First-principles data

Compound	Symmetry	System	Method	Remark	Principal component of A(⁶⁷Zn) with the smallest absolute value [MHz]	⁶⁷Zn HFC tensor eigenvalue of intermediate magnitude [MHz]	Principal component of A(⁶⁷Zn) with the largest absolute value [MHz]
wurtzite ZnO	P63mc, #186	Bi-for-Zn substitution, charge +2, spin 1/2, about C3v symmetry, nucleus: Zn with 4 O at 1.93 to 2.08 Å, 2.08 Å from the atom with the most spin, mean of 3 alike	HSE06 hybrid DFT	the isotropic part lacks core polarization	-3.25	-4.39	-4.43